ordered InSe0.25S0.75 in Pm, shear strain of +1.2% between the [001] and [010] directions by WC => hole eff. mass (directional harmonic avg.) 0.304 m_e
CdSnO3 in C2/m, -1% biaxial strain in the (010) plane by LDA (remark: doubtful) => hole eff. mass (directional harmonic avg.) 1.438 m_e
ordered Si0.25Ge0.75O2 in C2, +2% strain along [010], no Poisson relaxation by PBEsol => hole eff. mass (directional harmonic avg.) 2.786 m_e, E(ε) − E(0) 0.300 meV/atom, uniaxial stress (+ tensile, − compressive) 0.732 GPa
CdZnSn2O6 in R3, +0.5% (0001) biaxial strain by PBE => hole eff. mass (directional harmonic avg.) 2.856 m_e, E(ε) − E(0) 0.443 meV/atom, ⟨σ∥⟩ (tension positive) 1.526 GPa
YOCl in Cmme, at the lattice parameters of NdOCl by PBE (remark: doubtful) => hole eff. mass (directional harmonic avg.) 1.325 m_e
Si2GeO6 in C2 by PBE (remark: doubtful) => hole eff. mass (directional harmonic avg.) 3.640 m_e
ZrTiCo2P2 in P-4m2 by r²SCAN => hole eff. mass (directional harmonic avg.) 1.060 m_e
LuScSi2O7 in C2, +1.5% (001) biaxial strain by vdW-DF-cx (remark: doubtful) => hole eff. mass (directional harmonic avg.) 2.946 m_e
thortveitite-type Cd2As2O7 by LDA => hole eff. mass (directional harmonic avg.) 1.644 m_e
WSSe, sheet by PBEsol+SOC => hole eff. mass (directional harmonic avg.) 0.382 m_e
ordered Zr0.5Ti0.5O2 in Cmmm by LDA => hole eff. mass (directional harmonic avg.) 1.881 m_e
Rb5PCl2 in P4/mmm by PBE+D3 => hole eff. mass (directional harmonic avg.) 1.942 m_e
AlCl3, two-dimensional crystal, -1% in-plane biaxial strain by r²SCAN (remark: doubtful) => hole eff. mass (directional harmonic avg.) 1.883 m_e
RbCaBr2I in Pmma by PBE (remark: doubtful) => hole eff. mass (directional harmonic avg.) 1.078 m_e
ordered Ge0.3Si0.7 in R3m by GFN1-xTB (tight binding) (remark: doubtful: the gap is so narrow that the bands may be inverted) => hole eff. mass (directional harmonic avg.) 0.214 m_e
24R-SiC in R3m by SCAN => hole eff. mass (directional harmonic avg.) 0.590 m_e; vs lab value: SiC (6H, P63mc): hole mass 1 m_e (single overall value)
BaCdC2O6 in R-3m by LAK => hole eff. mass (directional harmonic avg.) 2.063 m_e
zincblende GaN by PBE => hole eff. mass (directional harmonic avg.) 0.361 m_e; vs lab value: GaN (P63mc): hole mass 0.6 m_e (300 K)
K3Na3Cu6As4 in Cm, -1.5% (001) biaxial strain by PBE+D3 => hole eff. mass (directional harmonic avg.) 0.433 m_e
ordered W0.75Mo0.25S2 in P-6m2 by LDA => hole eff. mass (directional harmonic avg.) 0.702 m_e
Li2N2S3O3 in C2, -1% strain applied along the [100] axis by PBE+D3 (remark: doubtful: the gap is so narrow that the bands may be inverted) => hole eff. mass (directional harmonic avg.) 1.765 m_e
CsLaNb2O7 in P4/mmm, +1% strain applied along the [100] axis by PBE (remark: doubtful) => hole eff. mass (directional harmonic avg.) 1.599 m_e
cubic perovskite BaTiO3 by PW91+U (remark: doubtful) => hole eff. mass (directional harmonic avg.) 1.151 m_e
Li2CO3 in C2/m by RPBE (remark: doubtful) => hole eff. mass (directional harmonic avg.) 2.671 m_e